Computed values

## MnNaK2F6 [I4/mmm, tetragonal]
r2SCAN+U and HSE06 results
remark: has imaginary modes
electronic permittivity: 2.06
refractive index: 1.44
birefringence: 0.033
reflectance below the gap: 0.032
electronic polarisability: 8.87 Å³ per formula unit
highest polar longitudinal frequency: 644 cm-1

## BaSbF5 [Pbcm, orthorhombic]
r2SCAN results
electronic permittivity: 2.47
ionic permittivity: 5.24
refractive index: 1.57
birefringence: 0.048
reflectance below the gap: 0.050
electronic polarisability: 9.66 Å³ per formula unit

## Cs2MnSO4F3 [P2_1/c, monoclinic]
r2SCAN+U and HSE06 results
electronic permittivity: 2.38
ionic permittivity: 3.90
refractive index: 1.54
birefringence: 0.046
reflectance below the gap: 0.045
electronic polarisability: 15.0 Å³ per formula unit

## Nb2ZnSr6O12 [C2/m, monoclinic]
r2SCAN results
remark: has imaginary modes
electronic permittivity: 4.11
refractive index: 2.03
birefringence: 0.016
reflectance below the gap: 0.115
electronic polarisability: 36.8 Å³ per formula unit
highest polar longitudinal frequency: 847 cm-1

## Zn2AgBO4 [I-42m, tetragonal]
HSE06 results
electronic permittivity: 3.92
refractive index: 1.98
birefringence: 0.040
reflectance below the gap: 0.108
electronic polarisability: 9.77 Å³ per formula unit

## ScFeSr2O5 [Cmc2_1, orthorhombic]
r2SCAN+U and HSE06 results
electronic permittivity: 3.96
ionic permittivity: 13.3
refractive index: 1.99
birefringence: 0.085
reflectance below the gap: 0.110
electronic polarisability: 14.3 Å³ per formula unit

## CdMgTe2 [R3m, rhombohedral]
r2SCAN and r2SCAN+rVV10 results
electronic permittivity: 6.08
ionic permittivity: 2.58
refractive index: 2.47
birefringence: 0.022
reflectance below the gap: 0.179
electronic polarisability: 20.4 Å³ per formula unit

## CaHAsO4·2H2O [Cc]
HSE06 results
electronic permittivity: 2.53
refractive index: 1.59
birefringence: 0.017
reflectance below the gap: 0.052
electronic polarisability: 10.2 Å³ per formula unit
experiment: refractive index 1.589 (pharmacolite, at 589 nm, single listed index)

## ZnRuTaO6 [P42nm]
r2SCAN and HSE06 results
electronic permittivity: 6.63
ionic permittivity: 27.6
refractive index: 2.57
birefringence: 0.086
reflectance below the gap: 0.194
electronic polarisability: 15.5 Å³ per formula unit

## In2Mg2SeS4 [P-3m1, trigonal]
HSE06 results
electronic permittivity: 5.38
refractive index: 2.32
birefringence: 0.028
reflectance below the gap: 0.158
electronic polarisability: 29.2 Å³ per formula unit

## Au2SrO4 [I4_1/a, tetragonal]
HSE06 results
electronic permittivity: 5.34
refractive index: 2.31
birefringence: 0.319
reflectance below the gap: 0.157
electronic polarisability: 13.9 Å³ per formula unit

## IrBiTe [P2_13, cubic]
HSE06 results
electronic permittivity: 20.7
refractive index: 4.55
birefringence: 0.000
reflectance below the gap: 0.409
electronic polarisability: 14.7 Å³ per formula unit

## BaGaBO3F2 [P6_3/m, hexagonal]
r2SCAN results
electronic permittivity: 2.83
ionic permittivity: 6.78
refractive index: 1.68
birefringence: 0.059
reflectance below the gap: 0.065
electronic polarisability: 8.97 Å³ per formula unit

## Sr2NiUO6 [P21/c]
HSE06 results
electronic permittivity: 4.16
refractive index: 2.04
birefringence: 0.015
reflectance below the gap: 0.117
electronic polarisability: 16.7 Å³ per formula unit

## AsS2 [C2, monoclinic]
r2SCAN and r2SCAN+rVV10 results
electronic permittivity: 7.21
ionic permittivity: 2.52
refractive index: 2.69
birefringence: 0.720
reflectance below the gap: 0.209
electronic polarisability: 11.3 Å³ per formula unit

## Ga4BaO7 [P6_3/m, hexagonal]
HSE06 results
electronic permittivity: 3.38
refractive index: 1.84
birefringence: 0.005
reflectance below the gap: 0.087
electronic polarisability: 16.2 Å³ per formula unit